crystal & symmetry & case & functional & remark & total spin moment per cell [μB] & max. atomic spin moment m$_s$ [μB] \\
\hline
SnGeSiN$_4$ & Pm & substitutional C impurity at the N site (C$_\text{N}$) (site 8 of 8), doped with 6.25% carbon & GGA-PBE & - & 1 & 0.373 \\
α-silicon nitride & - & neutral Si vacancy defect (Vac$_\text{Si}$) (site 2 of 2), 28-atom host supercell & GGA-PBEsol & - & 4 & 0.577 \\
AlSb (aluminum antimonide) & P3m1 & neutral Al vacancy defect (Vac$_\text{Al}$), 36-atom supercell at -0.75% (0001) epitaxial strain & HSEsol & - & 1 & 0.113 \\
double perovskite Ba$_2$NaOsO$_6$ & - & neutral H interstitial (H$_\text{i}$), 30-atom host supercell & WC & - & 3.116 & 0.782 \\
SrCa$_2$F$_6$ & I4/mmm & substitutional In impurity at the Ca site (In$_\text{Ca}$), doped with 10% indium & r²SCAN & - & 1 & 0.288 \\
Ga$_4$TeSe$_2$S & P3m1 & substitutional Ge impurity at the Ga site (Ge$_\text{Ga}$) (site 3 of 4), substituted fraction x = 1/16 & PBE+D3(BJ) & doubtful & 0.234 & 0.021 \\
Sr$_2$TiGeO$_6$ & Fm-3m & substitutional N impurity at the O site (N$_\text{O}$), substituted fraction x = 1/24 & GGA-PBEsol & - & 1 & 0.407 \\
Sc$_2$InGaO$_6$ & R3 & substitutional Zn impurity at the Ga site (Zn$_\text{Ga}$), substituted fraction x = 1/4 & r²SCAN & - & 1 & 0.119 \\